Computed values

formula & space group & system & functional & bulk modulus B$_{0}$ [GPa] & lab value \\
\hline
Si$_{2}$Te$_{2}$Zr$_{5}$ & Cmce & - & r2SCAN & 109 & - \\
Cd2AlSbSe2 & P3m1 & - & r2SCAN+rVV10 & 55 & - \\
O$_{4}$ScTa & Cmmm & - & r2SCAN & 208 & - \\
alpha-MnS & - & - & r2SCAN+rVV10 & 87 & bulk modulus = 81 GPa (alabandite, XRD under pressure) \\
Ag$_{5}$LaY$_{4}$ & P4/mmm & - & r2SCAN & 68 & - \\
BaSrCaPd3O6 & Fmmm, orthorhombic & spin-restricted & r2SCAN & 88 & - \\
BrCu$_{8}$F$_{31}$Sr$_{8}$ & Cm & - & r2SCAN+U & 69 & - \\
wurtzite MgTe & P63mc & - & r2SCAN+rVV10 & 38 & - \\
Pd$_{15}$Se$_{32}$W & P$\bar{1}$ & - & r2SCAN & 56 & - \\
CdOY$_{3}$ & Pm$\bar{3}$m & - & r2SCAN+rVV10 & 87 & - \\
Pt$_{2}$W & Immm & - & PBEsol & 325 & - \\
Al$_{15}$As$_{8}$Bi$_{8}$Ir & C2 & - & r2SCAN+rVV10 & 59 & - \\
Rh$_{3}$Sn$_{5}$Y$_{2}$ & Cmc2$_{1}$ & - & r2SCAN & 110 & - \\
RbCaBi & P4/nmm & - & r2SCAN+rVV10 & 19 & - \\
Mo$_{2}$Ta$_{5}$ & C2/m & - & r2SCAN & 220 & - \\
O$_{5}$Sr$_{3}$Ti & I4/mcm & - & r2SCAN & 84 & - \\
GaLa$_{2}$Pd$_{2}$ & Immm & - & r2SCAN & 83 & - \\
SmAl3(BO3)4 & R32 & - & r2SCAN & 203 & - \\
MnNi$_{6}$Zn & Fm$\bar{3}$m & - & r2SCAN & 190 & - \\
Br$_{6}$RbU & R$\bar{3}$ & - & r2SCAN+rVV10 & 14 & - \\
As$_{24}$NiSb$_{7}$Te$_{48}$ & P1 & - & r2SCAN+rVV10 & 23 & - \\
ordered Cd$_{0.8}$Zn$_{0.2}$Te & R3m & - & r2SCAN+rVV10 & 44 & - \\
GaMnSi & P4/nmm & - & r2SCAN & 121 & - \\
Ca$_{2}$N$_{3}$Ta & C2/c & - & r2SCAN & 84 & - \\